Crystal & Space group & Theory & Remark & Result \\
\hline
strontium cobalt rhodium arsenide SrCoRhAs$_{2}$ & #119 & r²SCAN & metallic, and in good metals electrons carry most of the heat & bulk over shear modulus 2.12; longitudinal sound speed 4.18 km/s; transverse sound speed 2.25 km/s; mean sound speed 2.51 km/s; Debye temperature 278 K; minimum lattice thermal conductivity 0.67 W/(m K) \\
vanadium gallium carbide V$_{5}$GaC$_{2}$ & #71 & r²SCAN & - & mean Bader charge (V) 0.94 e; mean Bader charge (Ga) -0.95 e; mean Bader charge (C) -1.88 e \\